Simulation summary

4H-stannic sulfide, Au replacing Sn, on 1 of 18 sublattice sites | GGA-PBEsol (remark: doubtful) | net spin magnetic moment per cell 0.000 μB | maximum atom-resolved spin moment 0.000 μB
KHBr2 (space group P63/mmc), neutral Br vacancy, 32-atom cell | WC | net spin magnetic moment per cell 1 μB | maximum atom-resolved spin moment 0.694 μB
pyrite-type tin(IV) oxide, Zn replacing Sn, on 1 of 16 sublattice sites | GGA-PBEsol | net spin magnetic moment per cell 2 μB | maximum atom-resolved spin moment 0.163 μB
BeLa3AlS7 (space group P6_3, No. 173), P replacing S (site 1 of 3), on 1 of 28 sublattice sites | GGA-PBEsol | net spin magnetic moment per cell 1 μB | maximum atom-resolved spin moment 0.272 μB